[HSE06@PBE] ordered Ga0.25Al0.75As (space group Amm2), (100) biaxial strain, ε = -1.2%: calculated lowest direct bandgap = 1.831 eV; vs experiment: unstrained Ga0.25Al0.75As (alloy, F-43m): smallest direct gap 2.42 eV (300 K, Schottky barrier photoresponse)
[GGA-PBE] ordered Mg0.375Zn0.625O (space group P3m1), ordering with P3m1 symmetry, 12% of pairs unlike: calculated lowest direct bandgap = 1.197 eV